First-principles data

According to DFT (PBEsol), the band of the umbrella of CH3 bonded to N (one mode per cell) at the reacting site after the step (O)2Hf(NEtMe)2* + H2O → (O)2Hf(NEtMe)(OH)* + HNEtMe (earlier: Hf(NEtMe)4 binds at O-H and loses NEtMe as HNEtMe, then the grafted group loses NEtMe as HNEtMe to another O-H) on SiO2 (amorphous, surface OH: 4.1 nm⁻²) (1.5 nm² cell) (remark: not checked against measurements; one small patch, and a learned potential made the glass; the product may have lower forms) has an infrared intensity (per cell, field normal to the surface) of 0.0 km/mol.

According to CCSD(T)//ωB97X-D3(BJ), the gas-phase formation of InHF2 and GeH3F from InF3 and GeH4 via ligand exchange (remark: not checked against measurements; its basis overbinds saddles with such heavy atoms, so the barrier is probably too low) has an activation enthalpy at 298 K (from separated reactants, singlet path) of 14.0 kJ/mol.

At the LC-ωPBE level, Si dangling bond back-bonded to two Si and one O near the Al2O3/Si(001) interface (0.6 Å into the Si from interface 1, the upper (001) face of Si against Al2O3, total charge 0, reaction: Si• + H2S → Si-SH + H) (remark: one path at one site in one model; the bonds that change differ from those named; the released atom ends up bonded, not free; only one step of a longer route, starting from an intermediate; not checked against measurements) shows a reverse barrier of 0.45 eV.

At the DFT-LDA level, polar o-HfO2 co-doped with cation-site La (3.12%) and anion-site H (1.56%) (stress-free, one quasi-random Hf31LaO63H cell, uniform polarization reversal with oxygen crossing the cation planes, through Pbcm) (remark: the same calculation in r2SCAN+rVV10 missed its lab check; real films switch at far lower fields) shows an intrinsic coercive field from the path's steepest slope (forward) of 18.1 MV/cm and an intrinsic coercive field from the path's steepest slope (backward) of 18.2 MV/cm.

According to r2SCAN on r2SCAN+rVV10 geometries, the reaction Si-O + HCl → Si-Cl + H-O of one molecule with one Si-O bond in amorphous HfSiO4 network (at one 1.62 Å bond picked as typical, with the attacked Si bonded to 4 O, and the leaving O to 2 Si at an angle of 138° to the bond) (remark: not checked against measurements; a learned potential made the glass; other bonds change too; the search is unsure in glasses with a metal) has an energy of the molecule beside the bond before it reacts (relative to the free gas and the empty glass) of 1.19 eV.

According to r2SCAN+rVV10, a shorted capacitor of tetragonal (P4mm) PbZr0.5Ti0.5O3 (001) between O-ended RuO2(101) electrodes (11 cation planes thick, ending in (Zr,Ti)O2, ordered alloy, rutile RuO2 strained to fit the film, abrupt single-domain model) (remark: the same calculation in HSE06 missed its lab check; the electrode is strained by up to 5.5%; an electrode reconstructed; sensitive to spin) has an electron barrier (interface that the polarization points away from) of 2.35 eV, an electron barrier (interface that the polarization points toward) of 1.17 eV, a hole barrier (interface that the polarization points away from) of 0.49 eV and a hole barrier (interface that the polarization points toward) of 1.67 eV.

At the DFT (PBEsol) level, perovskite-type NaTaO3 ((111) film at -2% biaxial strain, space group P21/c) (remark: not checked against measurements) shows a strain energy relative to the stress-free cell of 33.8 meV per formula unit and a mean in-plane stress (positive if tensile) of -5.0 GPa.

At the HSE06 on r2SCAN geometries level, an O atom (bonded to 4 Ga at 1.87 to 2.18 Å) in amorphous indium gallium oxide with an atomic In:Ga ratio of 1:5 (defect-free, quenched sample 8) (remark: such values missed their lab check; a learned potential made the glass) shows a quadrupole coupling C_Q of ¹⁷O of -2.68 MHz.

At the r2SCAN meta-GGA level, the recoil ejection of HfCl from the surface of reconstructed, initially unterminated m-HfO2(001) with 2 Cl substituting for each O (5.7 per nm²) (kick along the outward normal to the group HfCl as a whole, which has 2 Hf-O and 3 Hf-Cl bonds to the surface and whose Hf lies 2.26 Å below the highest atom, 1.06 nm² cell at 0 K) shows a mean Bader charge of the O bonded to it (before the kick) of -1.25 e.

According to PBEsol on HSE06 geometries, a Mn dopant on a La site in hexagonal La2O3 (charge -1, spin 5/2, about C3v symmetry, nucleus: La with 7 O at 2.37 to 2.82 Å, 3.91 Å from the atom with the most spin, mean of 6 alike) (remark: hardly checked against measurements for such a metal; the isotropic part lacks core polarization) has an isotropic ¹³⁹La hyperfine coupling a of 0.89 MHz and an axial ¹³⁹La hyperfine coupling b (A∥ = a + 2b) of 0.21 MHz.

At the HISS level, a dangling bond of Si3≡Si• type near the Si(001)/HfSiO4 interface (0.5 Å into the Si from interface 2, the lower (001) face of Si against HfSiO4, total charge 0, reaction: Si• + H2O → Si-OH + H) (remark: one path at one site in one model; the released atom ends up bonded, not free; an end point may not be fully relaxed; more than one step, with one saddle converged; not checked against measurements) shows an energy of the transition state relative to the neutral dangling bond alone and H2O in the gas of 0.97 eV.

At the r2SCAN meta-GGA level, a Zn atom (bonded to 3 O at 1.88 to 1.99 Å) in amorphous 2:1:3 indium-gallium-zinc oxide (defect-free, quenched sample 3) (remark: such values missed their lab check; a learned potential made the glass) shows a quadrupole coupling C_Q of ⁶⁷Zn of 49.2 MHz and a field-gradient asymmetry η of 0.47.

At the rev-vdW-DF2 level, CH3CH2OH* → CH3CH2O* + H* on Ru(0001) precovered with 9.8 O/nm² (1.02 nm² cell) (remark: this method missed its lab check on clean surfaces' barriers) shows an activation barrier from the adsorbed reactant of 1.21 eV, a reverse activation barrier from the separately adsorbed products of 0.83 eV and an energy of the transition state less that on the clean surface, both relative to the gas of 0.16 eV.

According to r2SCAN meta-GGA, an O atom (neighbours Ga at 1.89 Å (which has 3 O), Zn at 1.99 Å (4 O), Zn at 2.03 Å (5 O), Zn at 2.22 Å (4 O); 3.15 Å from the defect) at an O vacancy (charge +1; the missing O was bonded to 2 Ga and 1 Zn; nearest metals Zn at 1.4 Å, Ga at 2.1 Å, Ga at 2.5 Å, Ga at 2.7 Å and Ga at 3.3 Å) in amorphous Ga-Zn oxide (Ga:Zn = 1:2) (remark: not checked against measurements; a learned potential made the glass; this form is never the stable one in HSE06) has an isotropic ¹⁷O hyperfine coupling of -51.6 MHz, a principal ¹⁷O hyperfine value (smallest in size) of -36.7 MHz, a principal ¹⁷O hyperfine value (middle in size) of -36.9 MHz and a principal ¹⁷O hyperfine value (largest in size) of -81.1 MHz.

According to r2SCAN on r2SCAN+rVV10 geometries, the reaction Se-Se + HCl → Se-Cl + H-Se of one molecule with one Se-Se bond in amorphous As2Se3 network (at one 2.33 Å bond picked as typical, with the attacked Se bonded to 1 Se and 1 As, and the leaving Se to 1 Se and 1 As at an angle of 108° to the bond) (remark: not checked against measurements; a learned potential made the glass) has an energy of the molecule beside the bond before it reacts (relative to the free gas and the empty glass) of -0.02 eV.

According to HISS, a defect pair of a C dopant on a N site and the N vacancy in beta-Si3N4 (space group P63/m) (on the N site with 3 Si neighbours at a mean 1.73 Å and the N site with 3 Si neighbours at a mean 1.74 Å, net spin 0 μB at charge +2 and 1 μB at charge +1, in a metastable form at charge +1) (remark: one charge is never the lowest (negative U); such values missed their lab check) has a relaxation energy (charge +2, from the geometry of charge +1) of 1.83 eV, a Huang Rhys factor (charge +2, from the geometry of charge +1) of 55, an effective phonon energy (charge +2, along the +2/+1 configuration coordinate) of 30 meV, a relaxation energy (charge +1, from the geometry of charge +2) of 2.08 eV, a Huang Rhys factor (charge +1, from the geometry of charge +2) of 52 and an effective phonon energy (charge +1, along the +2/+1 configuration coordinate) of 37 meV.